gas-phase ion-pair formation e⁻ + P(OMe)3 → P(OMe)2⁺ + OCH3⁻ + e⁻ / r2SCAN-D4//ωB97X-D3(BJ) (remark: not checked against measurements) / thermochemical threshold energy at 0 K 8.82 eV
dissociative ionization of gas-phase ZrCl₂(NH₂)₂ by electron impact to give ZrCl(NH₂)₂⁺ + Cl + 2e⁻ / r2SCAN-D4//ωB97X-D3(BJ) (remark: not checked against measurements) / thermochemical threshold energy at 0 K 11.50 eV
gas-phase dissociative electron attachment e⁻ + Ru(iPrCp) → Ru + iPrCp⁻ / r2SCAN-D4//ωB97X-D3(BJ) (remark: not checked against measurements; an atom's spin-orbit lowering may be too small) / thermochemical threshold energy at 0 K 1.49 eV
the gas-phase dissociative electron attachment e⁻ + HOCH2CH2OH → CH2OH⁻ + CH2OH, parent molecule: ethylene glycol / ωB97M-V//ωB97X-D3(BJ) (remark: not checked against measurements) / thermochemical threshold energy at 0 K 3.79 eV